According to r²SCAN+rVV10 with PBEsol's Born charges and ε∞, rutile TiO2 with 1 Al for Ti and 1 Ta for Ti in 8 formula units (lowest arrangement found, (110) film clamped to the lattice of IrO2, space group Cm, the ideal rutile cell's axes a ≤ b, single domain at 0 K and fixed strain) (remark: this method missed its lab check; for one orientation of the dopants; seems to include a switch that may be irreversible; the cell is polar, so this may be a frozen ferroelectric's response; r2SCAN+rVV10 missed a lab check of how strain shifts anatase's soft mode; undoped rutile TiO2 comes out much too soft) has a P_ind normal to the film (E = 1 MV/cm, softer sense) of 25.22 μC cm⁻² and a stored energy density at an out-of-plane field of 1 MV/cm in the softer direction of 6.06 J/cm³. At the LAK on r²SCAN geometries level, an In atom (neighbours O at 2.16, 2.17, 2.18, 2.18 and 2.24 Å; nearest metal Ga at 2.87 Å; 2.14 Å from the defect) at an O vacancy (charge +1; the missing O was bonded to 3 In and 1 Ga; nearest metals In at 1.5 Å, In at 2.1 Å, In at 2.4 Å, Ga at 2.8 Å and In at 3.6 Å) in non-crystalline InGaZnO₄ formed by cooling at 270 kelvin per picosecond (remark: a learned potential made the glass; this form is never the stable one in HSE06) shows a s-orbital spin population in the atom's PAW sphere of 0.072 electrons, a p spin population ρ_p inside the atom's PAW sphere of 0.063 electrons and a l = 2 spin population in the atom's PAW augmentation sphere of 0.006 electrons. At the unimolecular rate theory on PBE0-D3(BJ) level, gaseous SiCl2I2 (10 Pa in 100 Pa of N2) (remark: the same calculation in ωB97M-V missed its lab check on main-group rates) shows a lg(k_upper / s⁻¹) at 100 °C, one-step unimolecular decomposition, sum over channels of -23.0, a lg(k_upper / s⁻¹) at 200 °C, one-step unimolecular decomposition, sum over channels of -15.1, a lg(k_upper / s⁻¹) at 300 °C, one-step unimolecular decomposition, sum over channels of -10.2, a lg(k_upper / s⁻¹) at 400 °C, one-step unimolecular decomposition, sum over channels of -6.8 and a temperature at which the upper bound on the total single-step unimolecular decomposition rate constant reaches 0.01 s⁻¹ of 635 °C. According to ωB97M-V//ωB97X-D3(BJ), gaseous IrOCl3 (name: trichlorooxoiridium) (remark: not checked against measurements; a ground state's spin is unsure; lacks the spin-orbit correction) has a vertical detachment energy of the anion of 4.78 eV. According to transition-state theory on rev-vdW-DF2//r²SCAN+rVV10, the reaction aniline → NHPh* + H* (by N-H scission) on amorphous Al₂O₃ with no terminating surface groups (A = 1.11 nm², P = 10 Pa) (remark: this method missed its lab check on sticking probabilities; one patch of a glass that a learned potential made) has an E_a(from adsorbed state, 250 °C) in the Arrhenius rate law of 0.72 eV, a log10[k(250 °C)/s⁻¹] for the adsorbed precursor state reacting of 6.3, a log k_b (base 10, backward reaction, s⁻¹) at 250 °C of 6.1 and a base-10 logarithm of the per-site forward rate in s⁻¹ at 250 °C, assuming no reverse reaction of 4.4. According to RPBE on rescaled r²SCAN geometries, a freestanding nanowire (growth direction [110], diameter 1.24 nm) of Ir in Fm3̄m (23 atoms per unit cell) (remark: this method missed its lab check on elements' work functions) has a workfunction ϕ of 5.12 eV. According to GGA-PBEsol, NaCl-type AlN with 12.5% Be and 12.5% Si substitution on the cation sublattice (zero stress, one Al₃₆Be₆Si₆N₄₈ special quasirandom structure (SQS)) (remark: not checked against measurements) has an a of 4.000 Å. At the HSE level, a defect pair of substitutional F on the O site and substitutional C on the Si site in alpha-quartz SiO₂ in P3₂21 (q = 0, S = 1/2, approximately C1 symmetry) shows a N↑ − N↓ summed over all C atoms of 0.67 electrons, a N↑ − N↓ summed over all F atoms of 0.00 electrons, a N↑ − N↓ summed over all O atoms of 0.31 electrons and a N↑ − N↓ summed over all Si atoms of 0.02 electrons. At the optB88-vdW//r²SCAN+rVV10 level, the reaction BuSH → SBu* + H* (by S-H scission; BuSH = butanethiol) on Cu (110), bare (slab cell with a surface area of 1.08 nm²) (remark: not checked against measurements) shows an adsorbed-product state energy with respect to the isolated reactants (with annealing of the surface) of -1.79 eV. According to ωB97M-V//ωB97X-D3(BJ), dissociative electron ionisation of an isolated CF₃CH₂CH₃ molecule giving neutral CF₃CH₂CH₂, H⁺ and 2 outgoing electrons (parent molecule: 1,1,1-trifluoropropane) has a thermodynamic energy threshold E_thr at 0 K of 17.81 eV. According to LAK on r²SCAN geometries, an O atom (bonded to 3 Ga; 3.15 Å from the defect) at an O vacancy (charge +2; the missing O was bonded to 3 Ga; nearest metals Ga at 2.1 Å, Ga at 2.4 Å, Ga at 3.0 Å, Ga at 3.2 Å and Ga at 3.5 Å) in amorphous Ga2O3 (remark: such values missed their lab check; a learned potential made the glass; the structure isn't a minimum in HSE06; includes a lasting rearrangement of the glass) has a ¹⁷O quadrupole coupling C_Q (eQV_zz/h) of 5.15 MHz. At the HSE06 on r²SCAN geometries level, a Ga atom (bonded to 4 O at 1.80 to 1.88 Å) (the lower in coupling of 2 such) in In-Ga-Zn oxide (amorphous, 1:3:2 metal atomic ratio) (pristine, quenched model 4) (remark: such values missed their lab check; a learned potential made the glass) shows a C_Q(⁷¹Ga) of -11.9 MHz. According to GGA-PBEsol, the (314̄0)-oriented 180° domain wall in AlN with the wurtzite structure (IDB*, kink density 1 per 3.5 cells, wall displacement via kink migration, ε_xx = ε_yy = -2% with z along the polar axis) (remark: not checked against measurements) has a wall energy of 310.7 mJ/m², a Peierls energy barrier for one-step translation of the whole domain wall of 167.6 mJ/m² and a change in polarization across the domain wall of 287.4 μC cm⁻². At the ωB97M-V/C-PCM//B3LYP-D4 level, the aqueous cleavage of the Si-O bond of Si(OH)F2-OSiH3 (a cluster model of SiO2) by water (helped by acetic acid) (with 3 extra explicit water molecules and 1 M etchant, via an associative route) (remark: this method missed its lab check; in ωB97M-V/SMD it lies below a neighboring minimum, so is no barrier from that side) shows a fourth transition-state free energy with respect to infinitely separated reactants (silicon–oxygen bond cleavage, 25 °C) of 39.9 kJ mol⁻¹. According to optB88-vdW//r²SCAN+rVV10, the reaction [C5H13O2Si]* + HfCp(NMe2)3 → NMe2* + [C5H13O2Si]Hf(C5H5)(NMe2)2* (HfCp(NMe2)3 = (cyclopentadienyl)tris(dimethylamido)hafnium) at a full inhibitor layer of trimethoxy(propyl)silane (bound by Si(nPr)(OMe)3 + H* → SiC5H13O2* + CH4O; 2.5 per nm²) on amorphous HfO₂ with 6.7 OH/nm² (slab cell with a surface area of 1.19 nm²) (remark: not checked against measurements; from a constrained structure, not a true saddle; one patch of a glass that a learned potential made) has an E_TS relative to the separated reactants of 2.23 eV and an E_a from the adsorbed state of 3.16 eV. According to DD-r²SCAN, P on Si's site in HfSiO4 in I41/amd (net spin 1 μB at charge 0 and 0 μB at charge -1) (remark: one charge is never the lowest (negative U); it has rearranged away from the named sites; one vibration describes it poorly; such values missed their lab check) has a Huang–Rhys factor S for relaxation in charge state 0 from the geometry of charge state -1 of 46, an effective vibrational quantum ħΩ at charge 0 along the generalized coordinate Q between charge states 0 and -1 of 67 meV, a Huang–Rhys factor S for relaxation in charge state -1 from the geometry of charge state 0 of 47, an effective vibrational quantum ħΩ at charge -1 along the generalized coordinate Q between charge states 0 and -1 of 51 meV and a FWHM at 0 K of the luminescence from hole capture by a centre of charge -1 of 0.57 eV. According to r²SCAN+rVV10, the reaction Si-CH3 + CH3OH → Si-OCH3 + CH4 of one molecule with one Si-CH3 bond in amorphous hydrogenated silicon carbonitride (a-SiCN:H) containing 39 at.% hydrogen (Si₃₆N₂₂C₂₈H₅₄ model) (single typical site: bond length 1.87 Å, Si under attack with 1 N and 3 C neighbors, departing C with 3 H and 1 Si neighbors and angles to the bond of 111°, 111° and 112°) (remark: this method missed its lab check on reaction energies; the glass is a bond-switching model) has a final-state energy relative to the free reactant molecule and pristine glass (by-product in the gas phase, negative if exoergic) of -1.36 eV. At the HSE06 on r²SCAN+rVV10 geometries level, Hf₀.₅Zr₀.₅O₂ (polar orthorhombic, No. 29) doped with Lu and Nb on 12.5% and 12.5% of the cation sites respectively (cell relaxed to zero stress, single Hf₁₂Zr₁₂Lu₄Nb₄O₆₄ SQS, lowest-energy polarization inversion path found with no imposed uniformity, 32 f.u.) (remark: not checked against measurements) shows a polarisation switching barrier of 23.6 meV per formula unit. According to ωB97M-V/SMD//B3LYP-D4, transition state 2 for aqueous-phase rupture of the Ge–O bond by F⁻ in a Ge(OH)₂F-OGe(OH)₃ cluster representing GeO₂ (3 further explicit waters, etchant at 1 mol/L, associative path; at this point: Ge-O forms) has a Ge(central)–O(leaving) Wiberg index of 0.63, an IAO charge on the central Ge atom of 1.79 e, an IAO charge on the leaving O of -0.96 e and a WBI of the forming Ge–O bond of 0.06. According to RPBE//rev-vdW-DF2, HF adspecies on the Si termination of TaSi₂(101̄2) (remark: the same calculation in rev-vdW-DF2 missed its lab check) has an adsorption energy ΔE_ads (exothermic negative) of -0.07 eV. According to r²SCAN + a Boltzmann size-effect model, FeB-type HfSi (orientation-averaged, single crystal, diffuse surface scattering (p = 0)) (remark: not checked against measurements; its bulk resistivity comes from a calculation that missed its lab check) has a ρ(295 K) of a square wire, w = h = 5 nm of 79.2 μΩ cm, a ρ(295 K) of a square wire, w = h = 10 nm of 48.6 μΩ cm, a ρ(295 K) of a square wire, w = h = 20 nm of 32.9 μΩ cm and a ρ(295 K) of a square wire, w = h = 50 nm of 23.5 μΩ cm. According to a collision-limit estimate on r²SCAN-D4//PBE0-D3(BJ), the gas-phase reaction [Be(OMe)2]2 → 2 Be(OMe)2 (remark: not checked against measurements) has a log10 of the upper-bound first-order rate constant (s⁻¹) in the high-pressure limit at 200 °C of -4.3, a log10 of the upper-bound first-order rate constant (s⁻¹) in the high-pressure limit at 300 °C of 0.2 and a log10 of the upper-bound first-order rate constant (s⁻¹) in the high-pressure limit at 400 °C of 3.4. According to r²SCAN+rVV10, the etch step H(g) → H (on its neighbour Ge), with the surface's Ge-Ge parted (the first reaction of H• near the Ge-Ge back bond of (*Ge)2GeH2; once the site has reacted with 1 H2) on Si₀.₅Ge₀.₅(100)-(2×1) with its dimer atoms each bearing one H (A = 1.22 nm² per surface cell) (remark: not checked against measurements; one random arrangement of the alloy) has a reaction energy relative to the separated reactants of -0.87 eV. At the HSE06 on r²SCAN+rVV10 geometries level, Mg_Al–O_N pair at the 180° (112̄0) domain wall in wurtzite AlN (IDB in the armchair configuration, complex in the 0 charge state occupying (0.333, 0.667, 0) and (-0.333, 0.333, 0) of the nonpolar parent structure, one every 107 Å² of wall, wall moves with no bowing or kinks allowed) (remark: not checked against measurements) shows an E_a for domain-wall motion past the defect (overall, easy direction) of 2.124 eV, an overall DW propagation barrier across the defect site (harder direction) of 2.141 eV and a ΔE‡ for motion of the undefected domain wall, same area of wall of 2.017 eV. According to optB88-vdW//rev-vdW-DF2, the reaction COOH* → CO2* + H* on Mo(111) (remark: the same calculation in rev-vdW-DF2 missed its lab check) has an activation energy from the adsorbed reactant of 0.53 eV. According to transition-state theory on r²SCAN+rVV10 (no better than guessing on published processes), the initial uptake of (2,4-dimethylpentadienyl)(ethylcyclopentadienyl)ruthenium after the inhibitor acetylacetone (enol) (100 Pa; a layer with a one-molecule gap in each cell wherever it stays) on clean Ru(0001) vs. amorphous SiO₂ with 4.1 OH/nm² (partial pressure of the precursor: 10 Pa) (remark: this method missed its lab check on sticking probabilities; first steps on ideal surfaces, not a film's selectivity; one patch of a glass that a learned potential made; the slab has a lower form; this approach missed its lab check on selectivity; uptake on Ru(0001) may be too high; uptake on SiO2 is rough) has a lg of the substrate-to-substrate uptake rate ratio, Ru(0001) divided by SiO₂, T = 250 °C of 7.1 and a lg of the substrate-to-substrate uptake rate ratio, Ru(0001) divided by SiO₂, T = 350 °C of 5.5. According to r²SCAN, an In atom (bonded to 6 O; to 5 O without the defect; 2.95 Å from the defect) at interstitial H (charge -1; as a hydroxyl; nearest metals In at 2.7 Å, In at 2.9 Å, In at 2.9 Å, In at 3.0 Å and In at 3.2 Å) in amorphous-phase In₂O₃ (remark: such values missed their lab check, which had only other elements; a learned potential made the glass; the structure isn't a minimum in HSE06; it may ionize in a larger cell; metals trap two of the electrons, and in HSE06 such forms are almost never as stable as charge +1; includes a lasting rearrangement of the glass) has a ¹¹⁵In quadrupole coupling C_Q (eQV_zz/h) of -126 MHz and a η (EFG) of 0.49. According to HSE06 (partly with r²SCAN force constants) + T-matrix and Boltzmann transport, substitutional S on the P site in cubic GaP (defects of charge +1 at 1 × 10²⁰ cm⁻³, no scattering by free electrons or holes) (remark: the same calculation in r2SCAN missed its lab check on dopants that give free carriers) has a κ_lat at 300 K with the defects modeled as pure mass disorder of 114 W m⁻¹ K⁻¹. According to r²SCAN + Landauer transport, the C54 TiSi2(001) / fcc Rh(111) junction (listed from the bottom up, matched at 1:3 surface cells, strained by up to 1.3%, close-packed rows parallel, with a the shortest axis and c the longest) (remark: this method missed its lab check on sharp joins of pure metals; an idealized interface; it has moments that may be an artifact) has a RA product of 1.35 fΩ m², an average interface reflection coefficient for electrons coming from the TiSi₂ below of 26.8 %, an average electron reflection coefficient, incident from the top Rh of 81.7 % and a G/A (Landauer) of 0.4008 ×10¹⁵ S/m². At the HSE06 on r²SCAN geometries level, an H atom (neighbours Zn at 1.62 Å (which has 4 O), In at 1.96 Å (5 O); nearest O at 2.60 and 2.70 Å; H at 2.18 Å) at an O vacancy holding two H (charge 0; as two H on metals; the missing O was bonded to 1 In and 3 Zn; nearest metals Zn at 2.1 Å, Zn at 2.1 Å, Zn at 2.3 Å, In at 2.3 Å and Zn at 3.2 Å) in amorphous InZnO_x (In/Zn = 1/3) (remark: such values missed their lab check, which had only other elements; a learned potential made the glass) shows a C_Q(²H) of 0.061 MHz and a η (EFG) of 0.46. At the PBE0-D3(BJ)//ωB97X-D3(BJ) level, vapor-phase As(OH)₂ splitting into neutral As(OH) and OH fragments (remark: not checked against measurements) shows a bond cleavage energy at 0 K of 3.46 eV. According to rev-vdW-DF2, substitutional Pt on the Se site in freestanding 1T-PtSe₂ monolayer has a favoured charge state q for E_F in the middle of the gap of 0.00 e.